crystal; system; functional; remark; mean metal–ligand bond distance ⟨d⟩ in metal layer 7 numbered from the termination with the higher vacuum level [Å]; mean metal–ligand bond distance ⟨d⟩ in metal layer 8 numbered from the termination with the higher vacuum level [Å]
a free-standing (101) film of 8 cation layers cut from tetragonal (P42/nmc) Hf0.5Zr0.5O2; indexed on a 3.6 × 3.6 × 5.2 Å cell, Hf and Zr in alternate planes, in-plane lattice relaxed, with areas as cut, bare; r2SCAN+rVV10; not checked against measurements; 2.153; 2.163